Calculated properties

We ran r²SCAN+rVV10 on the (33-1) surface of Sc3SbS (C2/c) and found that its E_vac − EF is 3.5 eV.